Calculated properties

When the reaction O-H* + SiH2(NEt2)2 → O-SiH2(NEt2)* + HNEt2 (first ligand exchange) on silanol-terminated SiO2(101) in the α-cristobalite structure, α_OH = 4.9 OH/nm² (single silanols only) (1.63 nm² simulation cell) is calculated with r2SCAN+rVV10 (remark: this method missed its lab check on barriers), the E_a (relative to the adsorbed state) is 0.32 eV, the apparent activation energy (TS relative to the separated reactants) is -0.74 eV, the reverse activation barrier measured from the adsorbed final state is 0.67 eV and the E_a,overall incl. desorption (largest energy increase from any state to a later one) is 0.41 eV. When the reaction Si-O + H2O → Si-OH + H-O of one molecule with one Si-O bond in amorphous Na2Si2O5 (at the bond with the lowest transition state found) is calculated with r2SCAN+rVV10 (remark: barely checked against measurements; a learned potential made the glass; probably about 0.2 eV too low, to judge by coupled cluster on molecules; the search is unsure in glasses with a metal; the attacked bond doesn't fully break; includes the molecule's move from another atom, where it may react more easily), the activation energy relative to the molecule's lowest-energy state next to the bond is 0.71 eV. We ran rev-vdW-DF2//r2SCAN+rVV10 on the reaction P(SiH3)3(g) → P(SiH3)2* + SiH3* (dissociative adsorption) at two bonded surface atoms (bare Si and bare Si) on hydrogen-passivated silicon (110) surface outside the reaction site (1.25 nm² simulation cell) (remark: r2SCAN+rVV10 missed its lab check on barriers) and found that its E_a (relative to the adsorbed state) is 0.13 eV, its apparent activation energy (TS relative to the separated reactants) is -1.00 eV and its ΔE‡_rev is 1.03 eV. When the reaction [S]* + Mo(PhEt)2 → [S]Mo(PhEt)* + PhEt (Mo(PhEt)2 = bis(ethylbenzene)molybdenum) at a full inhibitor layer of butanethiol (bound by BuSH → C4H9* + S* + ½ H2; 2.7 per nm²) on bare (110) face of tungsten (1.48 nm² periodic slab model) is calculated with rev-vdW-DF2//r2SCAN+rVV10 (remark: not checked against measurements; from a constrained structure, not a true saddle), the activation energy E_a referenced to the adsorbed state is 2.51 eV. We ran r2SCAN+rVV10 on the reaction O-H* + ZrCl4 → O-ZrCl3* + HCl (first ligand exchange) on hydroxylated wurtzite ZnO(10-10), with 3.0 terminal OH, 3.0 bridging OH and 3.0 H2O per nm² (1.34 nm² simulation cell) (remark: this method missed its lab check on barriers; other bonds change too; the saddle may be that of another motion) and found that its E_a (relative to the adsorbed state) is 1.24 eV, its apparent activation energy (TS relative to the separated reactants) is -1.03 eV and its reverse activation barrier measured from the adsorbed final state is 0.08 eV. When the reaction O-H* + Si2Cl6 → O-Si(SiCl3)Cl2* + HCl (first ligand exchange; SiCl3 = trichlorosilyl) on hydroxylated monoclinic HfO2(001) surface with a bridging OH density of 7.6 nm⁻² (1.06 nm² simulation cell) is calculated with rev-vdW-DF2//r2SCAN+rVV10 (remark: r2SCAN+rVV10 missed its lab check on barriers; a higher saddle may lie on the way; a lower path may exist), the E_a (relative to the adsorbed state) is 1.66 eV, the apparent activation energy (TS relative to the separated reactants) is -0.13 eV, the barrier for the back reaction out of an intermediate is 1.55 eV and the E_a,overall incl. desorption (largest energy increase from any state to a later one) is 1.66 eV. When the etch step (*Ge)2GeCl2 + HCl(g) → (*Ge)GeCl3 + *GeH (HCl breaking the Ge-Ge back bond; once the site has reacted with 1 HCl) on Ge(100)-(2×1) surface with every surface dimer terminated by one Cl per atom (in-plane supercell area: 1.28 nm2) is calculated with RPBE//r2SCAN+rVV10 (remark: r2SCAN+rVV10 missed its lab check on barriers; includes the strain of a crowded layer), the activation energy E_a, referenced to the adsorbed state is 1.72 eV, the energy of the transition state relative to the isolated reactants is 1.78 eV, the activation barrier in the reverse direction is 1.25 eV and the max_(i<j) (E_j − E_i) along the reaction path is 1.78 eV. When the reaction C5H7O2* + H2 → Hacac + H* at a full inhibitor layer of acetylacetone (enol) (bound by Hacac + NH2* → C5H7O2* + NH3; 3.4 per nm²) on amorphous Si3N4 with surface densities of 4.3 NH2 and 4.3 NH per nm² (1.16 nm² periodic slab model) is calculated with ωB97M-V//r2SCAN+rVV10 (remark: r2SCAN+rVV10 missed its lab check on layers' densities and losses; a higher saddle may lie on the way; its edge-sharing tetrahedra may be unusually reactive; one patch of a glass that a learned potential made; the slab has a lower form), the activation energy E_a referenced to the adsorbed state is 2.31 eV and the apparent barrier (transition state vs. separated reactants) is 2.22 eV. We ran HSE06-D3(BJ)//r2SCAN+rVV10 on the reaction Si2H6(g) → SiH3* + SiH3* (dissociative adsorption) at the two atoms of one dimer (bare Ge and bare Ge) on otherwise hydrogen-covered Si0.5Ge0.5(001)-(2×1) surface, epitaxially strained to the Si lattice parameter (−2.0%) (2.36 nm² simulation cell) (remark: r2SCAN+rVV10 missed its lab check on barriers; one random arrangement of the alloy) and found that its E_a (relative to the adsorbed state) is 0.38 eV, its apparent activation energy (TS relative to the separated reactants) is -0.26 eV, its ΔE‡_rev is 2.08 eV and its ΔE‡_overall, largest rise from any state to a subsequent one is 0.38 eV. When the reaction WF6 → WF5* + F* on bare Mo(110) (1.12 nm² cell) is calculated with RPBE//r2SCAN+rVV10 (remark: r2SCAN+rVV10 missed its lab check on barriers; a higher saddle may lie on the way; a lower path may exist; the adsorbed molecule has a nearly broken bond), the activation energy E_a referenced to the adsorbed state is 0.46 eV. We ran ωB97M-V//r2SCAN+rVV10 on the etch step *AlF3 + *O + HF(g) + HF(g) → *AlF3-F + *O-H + HF(g) (HF splitting its H-F bond over AlF3 and O, with a second HF as the proton's relay) on fluorinated α-Al2O3(0001), with 15.3 bridging F per nm² (in-plane supercell area: 1.37 nm2) (remark: not checked against measurements; a lower path may exist; a surface atom is also pulled from its site) and found that its activation energy E_a, referenced to the adsorbed state is 3.78 eV, its energy of the transition state relative to the isolated reactants is 3.28 eV and its reverse reaction barrier with the products still adsorbed is 3.30 eV. When the reaction Hf(NEtMe)4 → Hf(NEtMe)3* + NEtMe* (Hf(NEtMe)4 = tetrakis(ethylmethylamido)hafnium) on Ru(0001) surface covered by a quarter monolayer of oxygen on hcp sites in a (2×2) pattern (1.01 nm² periodic slab model) is calculated with RPBE//r2SCAN+rVV10 (remark: r2SCAN+rVV10 missed its lab check on barriers; crowded by its periodic images), the activation energy E_a referenced to the adsorbed state is 0.20 eV and the apparent barrier (transition state vs. separated reactants) is 1.62 eV. We ran HSE06-D3(BJ)//r2SCAN+rVV10 on the ligand transfer F* + AlCl(CH3)2 → CH3* + AlFCl(CH3), which hands CH3 to a top Y atom (originally bonded to 8 F) on YF3 surface with (010) orientation (in-plane supercell area: 1.66 nm2) (remark: r2SCAN+rVV10 missed its lab check on barriers; a higher saddle may lie on the way; a lower path may exist) and found that its activation energy E_a, referenced to the adsorbed state is 1.50 eV, its energy of the transition state relative to the isolated reactants is -0.10 eV, its reverse reaction barrier with the products still adsorbed is 1.09 eV and its E_a,overall (largest rise from any state to a later one, incl. desorption) is 2.53 eV.